Calculated properties

LaAlO3 in Imma by r2SCAN => electronic dielectric constant 4.40, lattice contribution to the static dielectric constant 22.5, index of refraction 2.10, linear birefringence 0.017, sub-bandgap reflectance 0.126, electronic polarizability 6.91 Å³ per formula unit [experiment: LaAlO3 (phase not stated): electronic permittivity 4, refractive index 4.98 (at 299792 nm, at 1 THz)]
In5S5Br in Pmn21 by r2SCAN => centroid of the In-projected phonon DOS 100 cm-1, centroid of the S-projected phonon DOS 230 cm-1, centroid of the Br-projected phonon DOS 96 cm-1
Ca5SnS6 in C2/m, at 600 K by r2SCAN => heat-carrier mean free path (median) 6.9 nm, median heat-carrier speed 2.9 km s⁻¹, median lifetime of the phonons responsible for heat conduction 2.5 ps
orthorhombic GaCa2SbSe5 in Cmc2_1, orthorhombic, evaluated at temperature T = 300 K by r2SCAN+rVV10 => intragrain lattice thermal conductivity along a for a grain size of 100 nm 1.4 W/(m K), b-axis lattice thermal conductivity of a single 100 nm grain 0.54 W/(m K), intragranular κ_lat along the c axis (grain size 100 nm) 0.65 W/(m K)